Calculated properties

compound, space group, method, result
Zn2Ni2Sr, Fddd, r²SCAN, closest Ni–Zn contact distance 2.37 Å; closest Sr–Ni contact distance 3.06 Å
Ag3Mg2La, P4/mmm, r²SCAN, closest Mg–Ag contact distance 2.84 Å; closest La–Ag contact distance 3.32 Å
Y2Ru3Pt, R-3m, r²SCAN, minimum Ru–Ru interatomic distance 2.61 Å; closest Ru–Pt contact distance 2.72 Å; closest Y–Pt contact distance 3.08 Å
SnTe5, P2/m, r2SCAN+rVV10, minimum Te–Te interatomic distance 2.80 Å; closest Sn–Te contact distance 3.05 Å